{"formula": "TiSi", "sg": "No. 62", "case": "migration of the O interstitial", "xc": "r2SCAN+rVV10 on rescaled r2SCAN geometries", "remark": "not checked against measurements", "migration energy E_m along [010] excluding zero-point energy [eV]": 0.68, "migration energy E_m along [010] including r2SCAN ZPE [eV]": 0.67}
{"formula": "NiSi", "sg": "No. 62", "case": "migration of the He interstitial, via a kick-out step in which He replaces a lattice Si atom", "xc": "RPBE on rescaled r2SCAN geometries", "remark": "not checked against measurements", "migration energy E_m along [010] excluding zero-point energy [eV]": 0.84, "migration energy E_m along [010] including r2SCAN ZPE [eV]": 0.79}